Computed values

Task: estimate the r2SCAN result for an O atom (bonded to 2 In and 1 Ga; 2.80 Å from the defect) at an O vacancy (charge +2; the missing O was bonded to 2 In and 2 Ga; nearest metals Ga at 1.7 Å, Ga at 2.2 Å, In at 2.5 Å, In at 2.9 Å and Ga at 3.1 Å) in amorphous In-Ga mixed oxide with a molar In-to-Ga ratio of 1:5 (remark: not checked against measurements; a learned potential made the glass; includes a lasting rearrangement of the glass; without the cell's charged background, about 0.2 eV higher per unit of positive charge; with the core hole its sign may differ).
Answer: initial-state O 1s binding-energy shift (relative to its element's mean in the defect-free film) -0.52 eV and initial-state O 1s binding-energy shift (relative to the same atom without the defect) 0.13 eV